Calculated properties

r²SCAN gives a Zn atom (neighbours O at 1.91, 1.94 and 2.04 Å; nearest metal In at 2.79 Å; 1.73 Å from the defect) at an O vacancy (charge +1; the missing O was bonded to 2 In and 2 Zn; nearest metals Zn at 1.7 Å, In at 2.1 Å, Zn at 2.3 Å, In at 2.4 Å and In at 3.8 Å) in amorphous indium gallium zinc oxide with an atomic ratio of In:Ga:Zn = 3:1:1 (remark: a learned potential made the glass; it may ionize in a larger cell; this form is never the stable one in HSE06) an integrated s spin density within the atom's PAW sphere of 0.037 electrons, a p-projected spin density integrated over the atomic PAW sphere of 0.045 electrons and a d-orbital spin population in the atom's PAW sphere of 0.013 electrons.